{"compound": "β-Si3N4", "system": "silver at an interstitial site (Ag(i)), charge 0, spin 1/2, about C3h symmetry, nucleus: Ag with 9 N at 2.53 to 2.86 Å and 3 Si at 2.71 Å, part of the defect and with the most spin", "method": "DD-PBE0 on HSE06 geometries", "remark": "transition-metal guests' couplings missed their lab check; the orbital term is left out, and may be large", "axial ¹⁰⁷Ag hyperfine coupling b (A∥ = a + 2b) [MHz]": -1.61}
{"compound": "Ag", "space_group": "Fm-3m, #225", "system": "unsupported 1.19-nm-thick nanosheet with (111) faces, made, 5 atomic planes, ordered array of 6.9 N adatoms per nm² on the upper surface", "method": "r2SCAN", "remark": "magnetic here, unlike the bulk, perhaps spuriously; the adsorbed layer is unstable against desorbing as molecules", "relaxed interlayer spacing (layers 1 and 2 from the top) [Å]": 2.384, "relaxed interlayer spacing (layers 2 and 3 from the top) [Å]": 2.362, "relaxed interlayer spacing (layers 3 and 4 from the top) [Å]": 2.370}
{"compound": "bare (100) face of TiN", "system": "N atom (in C2H6N; bonded to 2 C, and to Ti of the surface) of the adsorbed product of the step ZrCp(NMe2)3 → Zr(C5H5)(NMe2)2* + NMe2*, surface coverage 0.86 nm⁻²", "method": "r2SCAN+rVV10", "remark": "the program warned about the relaxation's electronic state; the product may have lower forms", "bond length N-C [Å]": 1.44, "bond length N-Ti (to the surface) [Å]": 2.01, "height above the adsorbate-free surface's top heavy atom [Å]": 2.1}
{"compound": "corundum (Al2O3)", "system": "carbon–magnesium defect pair (CO–MgAl), charge -1, spin 1, about C1 symmetry, nucleus: C with 3 Al at 1.90 to 2.07 Å and 1 Mg at 2.20 Å, part of the defect and with the most spin", "method": "r2SCAN on HSE06 geometries", "net spin on the atom (in its Voronoi cell) [electrons]": 1.476}
{"compound": "cubic Y2O3", "space_group": "Ia-3, #206", "system": "interstitial vanadium diffusion, path: the lowest for long-range travel, charge +2", "method": "r2SCAN", "remark": "the supercell may bias an open shell's anisotropy; not checked against measurements", "slope of the migration barrier with tensile biaxial strain in the (001) plane (minimum over orientations) [meV/%]": -76, "slope of the migration barrier with tensile biaxial strain in the (001) plane (maximum over orientations) [meV/%]": -9, "slope of the migration barrier with tensile strain under uniaxial stress along [110] (minimum over orientations) [meV/%]": -82, "slope of the migration barrier with tensile strain under uniaxial stress along [110] (maximum over orientations) [meV/%]": 57}
{"compound": "SiMe3Cl adsorbed on zinc-blende ZnS(110), with one H2S for each top Zn, a third of them split into SH and H", "system": "coverage 0.82 per nm², intact", "method": "r2SCAN+rVV10", "deformation energy of the surface [eV]": 0.01, "deformation energy of the adsorbate [eV]": 0.01, "interaction energy of the deformed adsorbate and surface [eV]": -0.46, "nonlocal dispersion term of the adsorption energy [eV]": -0.28}
{"compound": "amorphous GaZnO_x (Ga/Zn = 2/1)", "system": "O atom (bonded to 2 Ga and 1 Zn; 3.57 Å from the defect) at interstitial H (charge -1; as a hydroxyl; nearest metals Ga at 2.5 Å, Ga at 2.5 Å, Ga at 2.6 Å, Ga at 3.0 Å and Ga at 3.1 Å)", "method": "r2SCAN", "remark": "such values missed their lab check; a learned potential made the glass; metals trap two of the electrons; includes a lasting rearrangement of the glass", "quadrupole coupling C_Q of ¹⁷O [MHz]": 5.41, "field-gradient asymmetry η": 0.31}
{"compound": "an O vacancy near the interface of HfSiO4 on Si(001)", "system": "0.8 Å into the amorphous HfSiO4 from interface 1, the upper (001) face of Si against HfSiO4, at a site bonded to 2 Si, Fermi level at the VBM of Si, against O2 molecules", "method": "r2SCAN", "remark": "one site in one model; a nearby site is lower; a lower state of another sort isn't counted; a lower structure may be missing; not checked against measurements", "formation energy (charge +2) [eV]": 6.44}
{"compound": "single Ru_Al defect 5.7 Å beneath the Al-terminated NiAl(100) surface", "method": "BEEF-vdW on rescaled rev-vdW-DF2 geometries", "remark": "the same calculation in rev-vdW-DF2 missed its lab check on pure metals; the clean slab may be magnetic", "substitution energy (Ru taken from solid Ru, Al returned to solid Al) [eV]": 2.04}
{"compound": "amorphous InGaZnO4", "system": "O atom (bonded to 1 In and 2 Ga; 2.41 Å from the defect) at an O vacancy holding one H (charge -1; as H on metal; the missing O was bonded to 2 Ga and 1 Zn; nearest metals Ga at 1.5 Å, Ga at 1.5 Å, Zn at 2.0 Å, Zn at 3.8 Å and In at 3.8 Å)", "method": "r2SCAN", "remark": "not checked against measurements; a learned potential made the glass; metals trap two of the electrons, and in HSE06 such forms are almost never as stable as charge +1; without the cell's charged background, about 0.2 eV higher per unit of positive charge; with the core hole its sign may differ", "initial-state O 1s binding-energy shift (relative to its element's mean in the defect-free film) [eV]": 0.04, "initial-state O 1s binding-energy shift (relative to the same atom without the defect) [eV]": -0.26}
{"compound": "MgZnO2", "space_group": "Pmc2_1, #26", "system": "phosphorus at the oxygen position (PO), ordered alloy, substitution at a 2a site surrounded by 2 magnesium and 2 zinc atoms, on average 1.98 Å away", "method": "HSE06", "remark": "not checked against measurements", "emission width at 300 K (hole capture at charge -1) [eV]": 0.55}
{"compound": "*SiH3N(CH3)2 decomposition to *N(CH3)2 + *SiH3 over the Si-terminated (10-12) facet of TaSi2 already covered by 7.9 Cl adatoms per nm²", "system": "surface cell area 1.53 nm²", "method": "harmonic transition-state theory on optB88-vdW//rev-vdW-DF2", "remark": "the same calculation in rev-vdW-DF2 missed its lab check on clean surfaces' barriers; the surface itself rearranges; the layer rearranges into a higher form than its reference, and a lower one may exist; an adsorbed state may be short-lived; it may split as it lands; the layer has a lower arrangement that the search missed; may include a further rebuilding of the surface; may be too fast, as any rise to the separated fragments isn't counted", "log10 of the forward rate constant in s⁻¹ (200 °C)": 7.1, "log10 of the forward rate constant in s⁻¹ (300 °C)": 8.2, "log10 of the forward rate constant in s⁻¹ (400 °C)": 9.0}
{"compound": "reaction Cu(hfac)2(g) + 4 Al(CH3)2Cl(g) → CuAl(s) + 2 Al(hfac)Cl2(g) + Al(CH3)3(g) + 5 CH3(g)", "system": "hfac: hexafluoroacetylacetonate", "method": "RPBE//rev-vdW-DF2", "remark": "this method missed its lab check, putting depositions too far uphill", "electronic reaction energy [eV]": 4.30, "reaction free energy with each gas at 1 bar (200 °C) [eV]": 2.26, "reaction free energy with each gas at 1 bar (300 °C) [eV]": 1.92, "reaction free energy with each gas at 1 bar (400 °C) [eV]": 1.59}
{"compound": "monoclinic HfO2", "space_group": "P2_1/c, #14", "system": "lutetium–titanium defect pair (LuHf–TiHf), charge +1, spin 1, about C1 symmetry, nucleus: O with 1 Ti at 1.82 Å, 1 Hf at 2.20 Å and 1 Lu at 2.26 Å, 2.59 Å from the atom with the most spin", "method": "PBEsol on HSE06 geometries", "isotropic ¹⁷O hyperfine coupling a [MHz]": -3.86, "axial ¹⁷O hyperfine coupling b (A∥ = a + 2b) [MHz]": -9.45, "quadrupole coupling eQVzz/h of ¹⁷O [MHz]": -2.18, "net spin on the atom (in its Voronoi cell) [electrons]": 0.127}
{"compound": "ZrSiO4", "space_group": "I41/amd", "system": "La on Zr's site next to a vacancy of O, charge +1, atom: Si with 4 O at 1.60 to 1.75 Å, 2.5 Å from the defect", "method": "PBEsol ΔSCF on r2SCAN geometries", "remark": "such values missed their lab check; the frozen core may make Si's shifts 10 to 20% too large", "core-level Si 2p binding-energy shift (relative to the perfect crystal) [eV]": 0.66}
{"compound": "[Ce(C6H5O7)(OH)(H2O)4]- in aqueous media", "system": "distorted dodecahedral, doublet, ligand bound by 1 alcohol OH and 2 carboxyl O, protonated at coordinated alcohol O; ligand, in any protonation state: citrate", "method": "ωB97M-V/SMD//B3LYP-D4 with no outer waters", "lowest Wiberg bond order from Ce to the ligand's carboxyl O": 0.39, "highest Wiberg bond order from Ce to the ligand's carboxyl O": 0.43, "Wiberg bond order from Ce to the ligand's alcohol OH": 0.31, "Wiberg bond order from Ce to hydroxide": 0.67, "lowest Wiberg bond order from Ce to water": 0.17, "highest Wiberg bond order from Ce to water": 0.27}